[SCAN+rVV10] Ag4MoWO8 [F-43m] (remark: doubtful: the cell and its end members may not have kept one structure): energy of mixing from Ag2MoO4 and Ag2WO4 in the Fd-3m structure = 0.107 meV/atom